DFT results

r²SCAN gives monoclinic SrAl2GeO6(22-1) [P21/c] a surface energy of 1.14 J/m².